Computed values

Within r²SCAN, Li substituting for Si (LiSi) in 4H-SiC (4H phase, k-type Si position, uncharged defect, 3 unpaired e⁻) is found to have a displacement of Li from the lattice site of 0.05 Å.